Task: estimate the r2SCAN meta-GGA result for VPdPt4 in C2/m.
Answer: mean distance from Pt to its 12 nearest neighbours 2.757 Å

Q: What does DFT (PBEsol) give for Co₄NiPt in P2₁/m ((4+4) SL)?
A: The mean distance from Pt to its 12 nearest neighbours is 2.559 Å and the mean distance from Ni to its 12 nearest neighbours is 2.496 Å.

Task: estimate the r2SCAN meta-GGA result for Pt₃Ta₂Zn₃ in Pmm2 ((1+1) SL).
Answer: mean distance from Pt to its 12 nearest neighbours 2.788 Å